DFT results

gas-phase reaction e + TaF5(OH2) → TaF4(OH2) + F⁺ + 2e by r2SCAN-D4//ωB97X-D3(BJ) (remark: not checked against measurements) -> thermochemical threshold energy at 0 K 23.88 eV
a-InGaZnO4 (low density, 5.53 g/cc), H atom (neighbours Ga at 1.54 Å (which has 3 O); nearest O at 2.76 and 2.80 Å) at an O vacancy holding one H (charge 0; as H on metal; the missing O was bonded to 3 In and 1 Ga; nearest metals Ga at 1.9 Å, In at 2.6 Å, In at 2.6 Å, In at 3.2 Å and Ga at 3.2 Å) by LAK on r2SCAN geometries (remark: not checked against measurements; a learned potential made the glass; this form is never the stable one in HSE06) -> isotropic ¹H hyperfine coupling 24.1 MHz, principal ¹H hyperfine value (smallest in size) 22.3 MHz, principal ¹H hyperfine value (middle in size) 22.7 MHz, principal ¹H hyperfine value (largest in size) 27.3 MHz
wurtzite Al0.67Sc0.33N(0001) film sandwiched between two Pt(111) electrodes under short-circuit boundary conditions, 8 cation planes thick, ordered alloy with zigzag chains of the rarer cation, fcc Pt strained to fit the film, single domain, with 1 N added for each outermost cation at its top interface, polarized toward the top interface by PBEsol on r2SCAN+rVV10 geometries (remark: the same calculation in HSE06 missed its lab check) -> electron barrier (interface that the polarization points away from) 1.45 eV, electron barrier (interface that the polarization points toward) 1.44 eV, hole barrier (interface that the polarization points away from) 1.30 eV, hole barrier (interface that the polarization points toward) 1.31 eV
charge-compensated Mo-doped polar orthorhombic ZrO2 (Pca2_1) with Mo on 6.25% and vacancies on 3.12% of the cation sites, σ = 0, single SQS configuration, Zr29Mo2O64 by DFT-r2SCAN (remark: not checked against measurements) -> mean optical permittivity 5.18
Pb-doped rutile TiO2 with 1 Pb replacing Ti and 1 O vacancy per 12 formula units, most favorable arrangement found, cell and ions relaxed, space group Pm, axes referred to ideal rutile, a ≤ b by DFT-PBEsol (remark: the same calculation in PBEsol on the r2SCAN+rVV10 structure missed its lab check; the rutile cell is partly reconstructed; the rutile cell can't hold a distortion that may lower it) -> optical permittivity along a 6.75, optical permittivity along b 6.75, optical permittivity along c 7.79
AlRu (Pm-3m), V_Ru–F complex, F coordination: 2 Al + 2 Ru, incl. E_f of the Ru vacancy, μ_F from F2(g), μ_Ru from elemental Ru by DFT-r2SCAN (remark: not checked against measurements) -> solution energy (without zero-point energy) -0.31 eV, solution energy (with zero-point energy) -0.30 eV
m-HfO2, interstitial F atom neighboring an interstitial H atom, minimum-energy configuration at every charge state by DFT-HSE06 (remark: the supercell may bias an open shell's anisotropy; not checked against measurements) -> transition level above the valence band top at a hydrostatic volume change of -1.5% (+1/0) 1.000 eV, transition level above the valence band top at a hydrostatic volume change of +1.5% (+1/0) 0.903 eV, transition level above the valence band top at -2% biaxial strain in the (001) plane (+1/0) 0.855 eV, transition level above the valence band top at +2% biaxial strain in the (001) plane (+1/0) 1.041 eV, transition level above the valence band top at -1% strain under uniaxial stress along [100] (+1/0) 0.955 eV, transition level above the valence band top at +1% strain under uniaxial stress along [100] (+1/0) 0.917 eV
[AsO2(HO2)2(OH)]2− in water, trigonal bipyramidal, singlet, ligand bound by 2 O, protonated at O ×2; ligand, in any protonation state: peroxide by ωB97M-V/SMD//B3LYP-D4 with no outer waters -> intrinsic atomic orbital charge on As 2.04 e, mean intrinsic atomic orbital charge per HO2 ligand -0.70 e, mean intrinsic atomic orbital charge per oxo ligand -1.09 e, intrinsic atomic orbital charge on the hydroxide ligand -0.47 e, intrinsic atomic orbital charge on the most positive H 0.405 e
adsorbed platinum cluster of 5 atoms on graphene, most favorable adsorption geometry found, cluster unreacted with the surface by DFT-PBEsol (remark: the same calculation in r2SCAN+rVV10 missed its lab check) -> binding energy per atom against isolated adatoms (positive if bound) 1.74 eV, energy to detach one atom as an isolated adatom 2.58 eV, energy per atom relative to the bulk metal 2.56 eV, energy to split into adsorbed clusters of 3 and 2 atoms 3.36 eV
bare wz-ZnO(10-10), ligand transfer O* + CF4 → O-CF3* + F*, which hands F to a top Zn atom (originally bonded to 3 O), periodic surface cell, 1.34 nm² in area by r2SCAN+rVV10 -> Bader charge of the reacting Zn atom at the transition state 1.34 e, Bader charge of the reacting O atom at the transition state -1.14 e, Bader charge of the reacting C atom at the transition state 2.31 e, Bader charge of the reacting F atom at the transition state -0.61 e
SiH2(CH3)2(a) → SiH2CH3(a) + CH3(a) on the ruthenium (0001) surface by harmonic transition-state theory on optB88-vdW//rev-vdW-DF2 (remark: the same calculation in rev-vdW-DF2 missed its lab check on barriers; a bond is so stretched that an adsorbate may be little more than its pieces; it probably has a faster way to split; only an estimate, as no saddle converged; a reactant or product has no intact minimum) -> log10 of the backward rate constant in s⁻¹ (300 °C, per site at unit coverages) 4.8
the gas-phase dissociation MoCl4(NEt2) → MoCl3(NEt2) + Cl by ωB97M-V//ωB97X-D3(BJ) (remark: not checked against measurements) -> bond dissociation energy at 0 K 2.23 eV